r2SCAN+D3(BJ)-ATM predicts that Al3CuY2 (P3m1, No. 156) has a calculated band gap of 0.00 eV.
HISS predicts that Ta (tantalum metal) (Fd-3m, No. 227) has a calculated band gap of 0.00 eV. When Ta (phase not stated) is measured, the band gap is 0 eV (a metal, no gap).
EV93 predicts that a sheet of Mo3S6Se4W2 (Cm, No. 8) (2L) has a calculated band gap of 1.30 eV.
hybrid DFT (HSE06) gives Ga2LaNiRu (P4/nmm, No. 129) a calculated band gap of 0.00 eV.